Simulation summary

* NiHfBr6 in P-31c: r2SCAN+U+rVV10 shifted to the HSE06 gap n(E ⊥ c) at 589 nm 2.16, real part of the refractive index for E ∥ c at 589 nm 2.09
* tetragonal Ac3MoN5 in I4/mcm, #140: r2SCAN shifted to the HSE06 gap n(E ⊥ c) at 589 nm 2.97, real part of the refractive index for E ∥ c at 589 nm 3.13
* tetragonal AlCs2F4H in P4/mmm, #123: r2SCAN shifted to the HSE06 gap n(E ⊥ c) at 589 nm 1.47, real part of the refractive index for E ∥ c at 589 nm 1.52
* orthorhombic Ba2OS in Pnma, #62: r2SCAN+rVV10 shifted to the HSE06 gap refractive index na at 589 nm 2.05, index of refraction along b at a wavelength of 589 nm 2.07, real part of the refractive index for E ∥ c at 589 nm 2.09
* CsMnCl4 in C2/m: r2SCAN+U+rVV10 shifted to the HSE06 gap refractive index na at 589 nm 1.74, n (λ = 589 nm, E at 3° to b) 2.06, n(589 nm, E ⊥ ab) 2.27
* Ba2MnBr6 in P21/c: r2SCAN+U+rVV10 shifted to the HSE06 gap refractive index at 589 nm for light polarized at 13° to a 1.91, index of refraction at 589 nm for light polarized 47° from the c-axis 1.92, index of refraction along b at a wavelength of 589 nm 1.93
* triclinic C30H8F10N4 in P-1, #2: r2SCAN+rVV10 shifted to the HSE06 gap n (λ = 589 nm, E at 25° to b) 1.77, index of refraction at 589 nm for light polarized 18° from the c-axis 2.36, refractive index at 589 nm for light polarized at 40° to a 3.61
* Ba5B4TeO14 in P4/mnc: r2SCAN shifted to the HSE06 gap n(E ⊥ c) at 589 nm 1.78, real part of the refractive index for E ∥ c at 589 nm 1.82
* monoclinic Cs2ScTe4Y in P2/m, #10: r2SCAN shifted to the HSE06 gap + spin-orbit coupling n(589 nm, E ⊥ ab) 2.77, index of refraction along b at a wavelength of 589 nm 3.20, refractive index na at 589 nm 3.25
* tetragonal F5ORb2Sb in I4mm, #107: r2SCAN shifted to the HSE06 gap n(E ⊥ c) at 589 nm 1.46, real part of the refractive index for E ∥ c at 589 nm 1.50
* orthorhombic FNb2O7Sb in Cmmm, #65: r2SCAN shifted to the HSE06 gap refractive index na at 589 nm 2.15, index of refraction along b at a wavelength of 589 nm 2.09, real part of the refractive index for E ∥ c at 589 nm 2.50
* monoclinic CaO5V3 in P21/m, #11: r2SCAN+U shifted to the HSE06 gap index of refraction at 589 nm for light polarized 24° from the c-axis 0.56, index of refraction along b at a wavelength of 589 nm 1.56, refractive index at 589 nm for light polarized at 40° to a 2.27
* tetragonal Au4Cs5I in P4/mmm, #123: r2SCAN shifted to the HSE06 gap n(E ⊥ c) at 589 nm 2.64, real part of the refractive index for E ∥ c at 589 nm 2.60
* monoclinic F12ThZr2 in C2/m, #12: r2SCAN shifted to the HSE06 gap refractive index na at 589 nm 1.57, index of refraction along b at a wavelength of 589 nm 1.58, n(589 nm, E ⊥ ab) 1.58
* C6H16GaNO in P21: r2SCAN+rVV10 shifted to the HSE06 gap index of refraction along b at a wavelength of 589 nm 1.57, index of refraction at 589 nm for light polarized 5° from the c-axis 1.58, n (λ = 589 nm, E nearly ⊥ bc) 1.61
* KLiCN2 in P2/c: r2SCAN shifted to the HSE06 gap real part of the refractive index for E ∥ c at 589 nm 1.57, index of refraction along b at a wavelength of 589 nm 1.86, refractive index at 589 nm normal to the bc plane 1.87